Computed values

compound, symmetry, method, volume [Å³/atom]
RuMo2Te4, P-1, r2SCAN+rVV10, 25